First-principles data

Within rev-vdW-DF2//r2SCAN+rVV10, tricarbonyl(trimethylenemethane)ruthenium adsorbed on monoclinic HfO2(001) (aminated, bridging NH2: 3.8 nm⁻², bridging OH: 3.8 nm⁻²) (1.06 nm² surface unit cell) (remark: not checked against measurements; a lower, reacted state exists; the slab has a lower form) is found to have an adsorption energy of the intact molecule, negative when bound of -0.47 eV.
Dicarbonyl(cyclopentadienyl)(ethyl)ruthenium adsorbed on a full inhibitor layer of acetic acid (bound by AcOH → C2H3O2* + ½ H2; 5.6 per nm²) on TiN (100), bare (1.78 nm² surface unit cell) was studied in r2SCAN+rVV10 (remark: not checked against measurements), where its adsorption energy of the intact molecule, negative when bound equals -0.47 eV.
Tricarbonyl(trimethylenemethane)ruthenium adsorbed on a full inhibitor layer of octylphosphonic acid (bound by OctPO3H2 → PC8H18O3* + ½ H2; 5.4 per nm²), less one molecule per cell, on bare Cu(111) slab (1.48 nm² surface unit cell) was studied in optB88-vdW//r2SCAN+rVV10 (remark: not checked against measurements; the reference layer relaxed to a lower form), where its adsorption energy of the intact molecule, negative when bound equals -0.52 eV.
MoCl5 adsorbed on a full inhibitor layer of butanethiol (bound by BuSH → C4H9S* + ½ H2; 5.3 per nm²) on tungsten (110) surface with an ordered (2×1) oxygen adlayer in three-fold hollows at half-monolayer coverage (1.70 nm² surface unit cell) was studied in r2SCAN+rVV10 (remark: not checked against measurements; the adsorbed precursor is ionized, so this holds only at about one per cell), where its adsorption energy of the intact molecule, negative when bound equals -1.49 eV.
Bis(N,N'-diisopropylacetamidinato)manganese adsorbed on a full inhibitor layer of (dimethylamino)trimethylsilane (bound by SiMe3(NMe2) + H* → SiC3H9* + C2H7N; 2.8 per nm²), less one molecule per cell, on amorphous SiO2 with 4.1 OH per nm² (1.45 nm² cell) was studied in optB88-vdW//r2SCAN+rVV10 (remark: not checked against measurements; crowded by its periodic images; one patch of a glass that a learned potential made; the slab has a lower form), where its adsorption energy of the intact molecule, negative when bound equals -1.32 eV.
Within RPBE//r2SCAN+rVV10, bis(1-dimethylamino-2-propoxo)copper adsorbed on bare Ru(0001) slab (1.57 nm² surface unit cell) (remark: not checked against measurements; the adsorbed molecule has a nearly broken bond) is found to have an adsorption energy of the intact molecule, negative when bound of -0.96 eV.